DFT results

We ran r2SCAN+rVV10 on an unsupported 6-cation-layer (111) slab cleaved from ferroelectric o-HfO2 (Pca21) (polar axis c, with 1 × (OH⁻ added on the positive face and H⁺ added on the negative face), doped with 2 La for Hf and 1 O vacancy per 45 Å² cell, dopants in the outermost cation layer at the polarization's positive face) (remark: this method missed its lab check) and found that its segregation energy from the film's middle (negative if favorable) is -1.594 eV per La.
When CH3CHCHC(ads) → CH3CCHC(ads) + H(ads) on Al-terminated Ni2Al3(10-11) is calculated with rev-vdW-DF2 (remark: this method missed its lab check), the activation barrier from the adsorbed reactant is 0.98 eV.
When InAs (F-43m) (under a constant hydrostatic pressure of 8 GPa, in tension along [100], other stresses relaxed, stress and strain counted from the hydrostatic state) is calculated with r²SCAN (remark: past the first instability in r2SCAN), the stiffness of the softest long-wavelength acoustic wave (at 20% tensile strain) is -2.0 GPa, the stiffness of the softest long-wavelength acoustic wave (at 22.5% tensile strain) is -3.4 GPa, the stiffness of the softest long-wavelength acoustic wave (at 25% tensile strain) is -4.6 GPa and the stiffness of the softest long-wavelength acoustic wave (at 27.5% tensile strain) is -5.4 GPa.
We ran ωB97M-V/SMD//B3LYP-D4 on the aqueous oxidation of the Si-H bond of SiH(GeH3)(OH)-H (a cluster model of SiGe) by H2O2 (3 further explicit waters, etchant at 1 mol/L, multistep oxidation) (remark: this method missed its lab check; in ωB97M-V/SMD it lies below a neighboring minimum, so is no barrier from that side) and found that its Gibbs energy of the first transition state relative to the separated reactants (Si-O forms and 2 H transfers, 25 °C) is 76.2 kJ/mol.
We ran rev-vdW-DF2 on the band of the Al-O stretch of O bonded to three Al and Hf (mixed with the motion of the slab's own bonds; antisymmetric Al-O stretch of O bonded to two Al and Hf; one mode per cell) at the reacting site before the step HfCl3* → HfCl2* + Cl* (earlier: HfCl4 dissociates at its bond to Cl) on Al2O3(0001) (α phase, bare surface) (1.4 nm² cell) (remark: not checked against measurements; other bonds also changed, which the equation doesn't show; less sure, as it couples to atoms that were held) and found that its infrared intensity (per cell, field normal to the surface) is 18 km/mol.
When a W atom (bonded to 1 O at 2.05 Å and 10 W at 2.70 to 3.21 Å; bonded to the added O; 4.4 Å into the electrode from the electrode's other outer plane) at interstitial O (3.6 Å into the electrode from the electrode's outer plane) in a stack of W(110)/a-SiO2/W(110) stack with 1.8 extra O atoms per nm² is calculated with r2SCAN ΔSCF (remark: atoms' shifts narrowly missed their lab check; one small model of the interface; the stack has a lower, rebuilt form), the core-level W 4f binding-energy shift (relative to the same atom without the defect) is 0.25 eV.
We ran HSE on the Li interstitial neighboring a Ti-for-Hf substitution in baddeleyite-type HfO2 (in its lowest form at each charge) (remark: not checked against measurements) and found that its transition level above valence band (0/-1) is 4.88 eV, its pressure coefficient of the transition level's height above the valence band (0/-1) is 23 meV/GPa and its pressure coefficient of the transition level's depth below the conduction band (0/-1) is -22 meV/GPa.
We ran HSE06 ΔSCF on a Ga atom (bonded to 3 O at 1.80 to 1.94 Å and 1 N at 1.85 Å; bonded to the added N; 0.7 Å into the amorphous InGaZnO4 from the interface) at an O vacancy with 2 N in place of 2 O beside it (charge +2; 0.8 Å into the amorphous InGaZnO4 from the interface) in a stack of non-crystalline Al2O3 layer over a non-crystalline InGaZnO4 underlayer (remark: atoms' shifts narrowly missed their lab check; one small model of the interface; includes a wider rearrangement of the stack) and found that its core-level Ga 2p binding-energy shift (relative to the same atom without the defect) is 0.78 eV.
When self-trapped holes (a peroxide at charge +2) in amorphous Ga-Zn oxide (Ga:Zn = 1:1) is calculated with HSE06 (relaxed in HSE06) (remark: a learned potential made the glass; not checked against measurements, and a related check on crystals missed), the standard deviation over sites at the top of the valence band of the transition level (+2/0) is 0.24 eV, the standard deviation over sites at the top of the valence band of the transition level (+2/+1) is 0.36 eV, the standard deviation over sites at the top of the valence band of the transition level (+1/0) is 0.27 eV, the standard deviation over sites at the top of the valence band of the transition level above valence band (+2/0) is 0.21 eV, the standard deviation over sites at the top of the valence band of the transition level above valence band (+2/+1) is 0.40 eV and the standard deviation over sites at the top of the valence band of the transition level above valence band (+1/0) is 0.13 eV.
When a Ga-for-Hf substitution neighboring a C-for-O substitution in ordered Hf0.5Zr0.5O2 (Pc, no. 7) (polar orthorhombic phase, Hf and Zr in alternate (001) planes, charge 0, spin 1/2, on the O site with 2 Hf and 1 Zr at a mean 2.11 Å, about C1 symmetry) is calculated with HSE (remark: this charge is never the stable one), the net spin on all the C atoms is 0.76 electrons, the net spin on all the Ga atoms is 0.01 electrons, the net spin on all the Hf atoms is 0.01 electrons, the net spin on all the O atoms is 0.20 electrons and the net spin on all the Zr atoms is 0.01 electrons.
When the recoil ejection of ZnCl from the surface of HCl-dosed clean amorphous InGaZnO4, 6.0 HCl/nm² (kick along the outward normal to the group ZnCl as a whole, which has 1 Zn-O and 2 Zn-Cl bonds to the surface and whose Zn lies 1.76 Å below the highest atom, 1.16 nm² cell at 0 K) is calculated with HSE06 on r2SCAN geometries (remark: not checked against measurements; a learned potential made the glass), the frozen-atom removal energy (to take neutral ZnCl far away with every atom frozen) is 6.28 eV.
We ran ωB97X-V on the transition state of the gas-phase ligand exchange WO(CH3)F3 + Al(CH3)3 → WO(CH3)2F2 + Al(CH3)2F (singlet path) and found that its Al-F distance (forming bond) is 1.73 Å and its Al-F Mayer bond order (forming bond) is 0.78.
We ran harmonic transition-state theory on r2SCAN+rVV10//rev-vdW-DF2 on HCOOH* → CHOH* + O* on Mo(110) precovered with 1.7 C6H6/nm² (1.75 nm² cell) (remark: the same calculation in rev-vdW-DF2 missed its lab check on clean surfaces' barriers; the barrier may be too high, as the path starts above the reactants' lowest state; any barrier to entering the layer is left out) and found that its log10 of the reaction probability per collision from the gas (300 °C, if the layer doesn't block it) is 0.0.
When a C atom (bonded to 1 H at 1.09 Å and 3 Si at 1.85 to 1.86 Å; bonded to the added H; 3.9 Å into the 4H-SiC from the interface at the Si face (0001) of 4H-SiC) at a Si vacancy with added 2 H (charge -1; spin moment 1 μB; 3.4 Å into the 4H-SiC from the interface at the Si face (0001) of 4H-SiC) in a stack of SiO2 on 4H-SiC(0001) and (000-1) is calculated with HSE06 ΔSCF (remark: atoms' shifts narrowly missed their lab check; one small model of the interface; the mean of any spin-split line), the core-level C 1s binding-energy shift (relative to the same atom without the defect) is -0.52 eV.
When a Ga atom (bonded to 4 O; to 5 O without the defect; 2.26 Å from the defect) at interstitial H (charge -1; as a hydroxyl; nearest metals Ga at 2.3 Å, In at 2.4 Å, In at 2.5 Å, In at 2.7 Å and In at 2.8 Å) in amorphous In-Ga oxide (In:Ga = 2:1) is calculated with r²SCAN (remark: such values missed their lab check; a learned potential made the glass; it may ionize in a larger cell; metals trap two of the electrons, and in HSE06 such forms are almost never as stable as charge +1), the quadrupole coupling C_Q of ⁷¹Ga is 9.3 MHz and the field-gradient asymmetry η is 0.71.
When the reaction CoO(EtCp)* → CoO* + (EtCp)* on Co(0001) is calculated with harmonic transition-state theory on optB88-vdW//rev-vdW-DF2 (remark: the same calculation in rev-vdW-DF2 missed its lab check on barriers; the saddle has no imaginary mode on a rigid slab; the barrier may be far too high, as the path may not begin at the reactant's lowest pose), the log10 of the forward rate constant in s⁻¹ (200 °C) is 2.5, the log10 of the forward rate constant in s⁻¹ (300 °C) is 4.2, the log10 of the forward rate constant in s⁻¹ (400 °C) is 5.5 and the log10 of the backward rate constant in s⁻¹ (300 °C, per site at unit coverages) is 8.9.
When interstitial H in zinc-blende GaSb (F-43m) (charge -1, no free-carrier scattering, 1e20 defects/cm³, 300 K, relaxation-time approximation) is calculated with PBEsol (partly with r2SCAN force constants) + T-matrix and Boltzmann transport (remark: the same calculation in r2SCAN missed its lab check on dopants that give free carriers; the defect's scattering is probably a little low; from a small supercell, whose images affect the defect strongly; the host's gap nearly or wholly closes in this functional), the phonon frequency (below which 50% of the heat is carried) is 0.93 THz and the phonon mean free path (below which 50% of the heat is carried) is 380 nm.
We ran PBEsol on HSE06 geometries on a Hg-for-Ge substitution in rutile GeO2 (P42/mnm, no. 136) (charge +1, spin 1/2, about D2h symmetry, nucleus: Hg with 6 O at 2.00 to 2.08 Å, part of the defect and with the most spin) (remark: the isotropic part lacks core polarization) and found that its isotropic ¹⁹⁹Hg hyperfine coupling a is -300 MHz and its axial ¹⁹⁹Hg hyperfine coupling b (A∥ = a + 2b) is 136 MHz.
We ran r2SCAN on r2SCAN+rVV10 geometries on a C atom (bonded to H, N and C; one of 2 alike) of intact adsorbed pyridine on bare Cu2O(111) surface (coverage 0.81 per nm²) (remark: another termination may be more stable; the surface is metastable, as it has a lower form; includes a rearrangement of the slab; less sure, as electrons probably drifted into a level that the hole pulls down) and found that its Bader charge of C (with the core hole, counting its charge) is -0.72 e and its adsorbate's gain of Bader electrons with the core hole (which overstates the charge transfer) is 0.31.
We ran DD-PBE0 on HSE06 geometries on a vanadium-for-Si substitution neighboring a Si-on-C antisite defect in 4H-SiC (P63mc, no. 186) (4H polytype, charge -1, spin 1, on the quasi-cubic site of C and the quasi-cubic site of Si, about C3v symmetry, nucleus: Si with 4 C at 1.83 to 1.94 Å and 1 V at 2.64 Å, 2.64 Å from the atom with the most spin, mean of 3 alike) and found that its net spin on the atom (in its Voronoi cell) is 0.028 electrons.
We ran HSE06 on r2SCAN geometries on an In atom (neighbours O at 2.06, 2.07, 2.11, 2.11 and 2.45 Å; nearest metal Zn at 3.19 Å; 5.25 Å from the defect) at an O vacancy holding one H (charge 0; as H on metal; the missing O was bonded to 3 In and 1 Zn; nearest metals In at 1.9 Å, In at 2.4 Å, Zn at 2.5 Å, In at 2.6 Å and Zn at 3.6 Å) in amorphous In-Ga-Zn oxide (In:Ga:Zn = 4:2:3) (remark: a learned potential made the glass; it may ionize in a larger cell; this form is never the stable one in HSE06) and found that its net s spin on the atom (in its PAW sphere) is 0.006 electrons, its net p spin on the atom (in its PAW sphere) is 0.002 electrons and its net d spin on the atom (in its PAW sphere) is 0.000 electrons.
We ran r2SCAN-D4//ωB97X-D3(BJ) on an intermediate in the gas-phase exchange of ligands between SnCl2 and BBr3 to give SnBrCl and BBr2Cl (singlet, with both the old and the new bonds) (remark: not checked against measurements) and found that its enthalpy at 298 K relative to the separated reactants is -35.5 kJ/mol.
When an O atom (bonded to 2 In and 2 Zn; 2.85 Å from the defect) at interstitial H (charge +1; as a hydroxyl; nearest metals Zn at 2.4 Å, Zn at 2.4 Å, In at 2.6 Å, Ga at 2.7 Å and In at 2.9 Å) in a-InGaZnO (In:Ga:Zn = 5:1:6) is calculated with LAK on r2SCAN geometries (remark: such values missed their lab check; a learned potential made the glass), the quadrupole coupling C_Q of ¹⁷O is 2.11 MHz.
When a N-for-O substitution neighboring a F-for-O substitution in monoclinic ZrO2 (P21/c, no. 14) (charge +1, spin 1/2, on the O site with 3 Zr at a mean 2.09 Å and the O site with 3 Zr at a mean 2.09 Å, about C1 symmetry, nucleus: O with 3 Zr at 2.05 to 2.19 Å, 2.8 Å from the atom with the most spin) is calculated with HSE (remark: this charge is never the stable one), the isotropic ¹⁷O hyperfine coupling a is -9.61 MHz, the axial ¹⁷O hyperfine coupling b (A∥ = a + 2b) is -5.15 MHz, the quadrupole coupling eQVzz/h of ¹⁷O is -0.74 MHz, the field-gradient asymmetry η is 0.46, the net spin on the atom (in its Voronoi cell) is 0.031 electrons and the net s spin on the atom (in its PAW sphere) is 0.001 electrons.